## Sc₃Pt₂CuIn₃ (P6̄2m, no. 189)
r2SCAN results
electric field gradient Vzz at Pt: 34.5 ×10²¹ V/m²
Pt quadrupolar asymmetry parameter ηQ: 0.00

## TaPt₆Al (P4/mmm, no. 123)
r2SCAN results
electric field gradient Vzz at Ta: 0.40 ×10²¹ V/m²
absolute value of the nuclear quadrupole coupling constant of tantalum: 30.9 MHz
Ta NQR frequency ν_NQR (highest line): 6.62 MHz

## La₈Ir₂Pt₃ (C2/m, no. 12)
r2SCAN results
electric field gradient Vzz at Ir: 5.13 ×10²¹ V/m²
Ir quadrupolar asymmetry parameter ηQ: 0.95
absolute value of the nuclear quadrupole coupling constant of iridium: 101 MHz
Ir NQR frequency ν_NQR (highest line): 57.7 MHz

## CoNi₁₄Pt (Amm2, no. 38)
r2SCAN results
electric field gradient Vzz at Co: 0.65 ×10²¹ V/m²
Co quadrupolar asymmetry parameter ηQ: 0.42
absolute value of the nuclear quadrupole coupling constant of cobalt: 6.58 MHz
Co NQR frequency ν_NQR (highest line): 1.38 MHz
electric field gradient Vzz at Pt: -1.28 ×10²¹ V/m²
Pt quadrupolar asymmetry parameter ηQ: 0.53

## CrRh₂Au (P4/mmm, no. 123)
r2SCAN results
electric field gradient Vzz at Au: 3.48 ×10²¹ V/m²
Au quadrupolar asymmetry parameter ηQ: 0.00
absolute value of the nuclear quadrupole coupling constant of gold: 46.0 MHz
Au NQR frequency ν_NQR (highest line): 23.0 MHz

## YIr₃B₄ (P6₃/m, no. 176)
r2SCAN results
electric field gradient Vzz at Ir: 15.3 ×10²¹ V/m²
Ir quadrupolar asymmetry parameter ηQ: 0.44
absolute value of the nuclear quadrupole coupling constant of iridium: 301 MHz
Ir NQR frequency ν_NQR (highest line): 155 MHz

## ScNiIrSi₃ (I4/mmm, no. 139)
r2SCAN results
electric field gradient Vzz at Ir: 20.4 ×10²¹ V/m²
Ir quadrupolar asymmetry parameter ηQ: 0.00
absolute value of the nuclear quadrupole coupling constant of iridium: 402 MHz
Ir NQR frequency ν_NQR (highest line): 201 MHz

## Ba₂PtSn₃ (Pmm2, no. 25)
r2SCAN results
electric field gradient Vzz at Pt: 19.5 ×10²¹ V/m²
Pt quadrupolar asymmetry parameter ηQ: 0.06

## Y₅AuZn₄ (P4/mmm, no. 123)
r2SCAN results
electric field gradient Vzz at Au: -8.80 ×10²¹ V/m²
Au quadrupolar asymmetry parameter ηQ: 0.00
absolute value of the nuclear quadrupole coupling constant of gold: 116 MHz
Au NQR frequency ν_NQR (highest line): 58.2 MHz

## Mn₂Pd₂PtAu₂ (C2/m, no. 12)
r2SCAN results
electric field gradient Vzz at Pt: 12.1 ×10²¹ V/m²
Pt quadrupolar asymmetry parameter ηQ: 0.71
electric field gradient Vzz at Au: 4.32 ×10²¹ V/m²
Au quadrupolar asymmetry parameter ηQ: 0.73

## Pd₃AuZn₆ (P2₁/m, no. 11)
r2SCAN results
electric field gradient Vzz at Au: -5.85 ×10²¹ V/m²
Au quadrupolar asymmetry parameter ηQ: 0.07
absolute value of the nuclear quadrupole coupling constant of gold: 77.4 MHz
Au NQR frequency ν_NQR (highest line): 38.7 MHz

## AuCrI₄ (C2/c, no. 15)
r2SCAN+U+rVV10 results
electric field gradient Vzz at Au: -38.6 ×10²¹ V/m²
Au quadrupolar asymmetry parameter ηQ: 0.05
absolute value of the nuclear quadrupole coupling constant of gold: 510 MHz
Au NQR frequency ν_NQR (highest line): 255 MHz

## Ca₂LaRu (Pnma, no. 62)
r2SCAN results
electric field gradient Vzz at Ru: 7.49 ×10²¹ V/m²
Ru quadrupolar asymmetry parameter ηQ: 0.81
absolute value of the nuclear quadrupole coupling constant of ruthenium: 83.4 MHz
Ru NQR frequency ν_NQR (highest line): 22.8 MHz

## Li₃SrOsN₃ (R3̄, no. 148)
r2SCAN results
electric field gradient Vzz at Os: 6.52 ×10²¹ V/m²
Os quadrupolar asymmetry parameter ηQ: 0.06
absolute value of the nuclear quadrupole coupling constant of osmium: 136 MHz
Os NQR frequency ν_NQR (highest line): 67.9 MHz

## KAgHg₂Cl₈ (P1̄, no. 2)
r2SCAN+rVV10 results
electric field gradient Vzz at Ag: -11.9 ×10²¹ V/m²
Ag quadrupolar asymmetry parameter ηQ: 0.11

## AuSb₂Xe₂F₁₂ (P1̄, no. 2)
r2SCAN+rVV10 results
electric field gradient Vzz at Au: -15.0 ×10²¹ V/m²
Au quadrupolar asymmetry parameter ηQ: 0.80
absolute value of the nuclear quadrupole coupling constant of gold: 198 MHz
Au NQR frequency ν_NQR (highest line): 109 MHz

## Ca3Ag2Au (Cmmm)
r2SCAN results
electric field gradient Vzz at Au: 2.37 ×10²¹ V/m²
Au quadrupolar asymmetry parameter ηQ: 0.85
absolute value of the nuclear quadrupole coupling constant of gold: 31.4 MHz
Au NQR frequency ν_NQR (highest line): 17.5 MHz

## Gd₃Pt₂Tl₃ (P6̄2m, no. 189)
r2SCAN results
electric field gradient Vzz at Pt: 24.7 ×10²¹ V/m²
Pt quadrupolar asymmetry parameter ηQ: 0.01

## SrPt₆B₄ (P3̄m1, no. 164)
r2SCAN results
electric field gradient Vzz at Pt: 26.9 ×10²¹ V/m²
Pt quadrupolar asymmetry parameter ηQ: 0.21

## Pt₂Au (P3̄m1, no. 164)
r2SCAN results
electric field gradient Vzz at Pt: -6.05 ×10²¹ V/m²
Pt quadrupolar asymmetry parameter ηQ: 0.00
electric field gradient Vzz at Au: -2.04 ×10²¹ V/m²
Au quadrupolar asymmetry parameter ηQ: 0.00
absolute value of the nuclear quadrupole coupling constant of gold: 26.9 MHz
Au NQR frequency ν_NQR (highest line): 13.5 MHz

## Li3Pt2Ge2 (R-3m)
r2SCAN results
electric field gradient Vzz at Pt: 5.81 ×10²¹ V/m²
Pt quadrupolar asymmetry parameter ηQ: 0.00

## CaPtGaAl₂ (I4mm, no. 107)
r2SCAN results
electric field gradient Vzz at Pt: -8.30 ×10²¹ V/m²
Pt quadrupolar asymmetry parameter ηQ: 0.00

## Co₂PaOsO₈ (Cmmm, no. 65)
r2SCAN+U results
electric field gradient Vzz at Os: 6.74 ×10²¹ V/m²
Os quadrupolar asymmetry parameter ηQ: 0.31

## ordered TiFeIrIn₀.₅Ga₀.₅ (P4̄m2, no. 115)
r2SCAN results
electric field gradient Vzz at Ir: -1.56 ×10²¹ V/m²
Ir quadrupolar asymmetry parameter ηQ: 0.54
absolute value of the nuclear quadrupole coupling constant of iridium: 30.7 MHz
Ir NQR frequency ν_NQR (highest line): 16.1 MHz